Q: What does r2SCAN meta-GGA give for Ca5Ba7 in Cmmm, #65?
A: The shear modulus of elasticity is 4.7 GPa, the Young's modulus E is 12.3 GPa, the Poisson's coefficient ν is 0.30, the volumetric mass density is 2.89 g/cm^3, the modulus of hydrostatic compression is 10.5 GPa and the universal elastic anisotropy index is 12.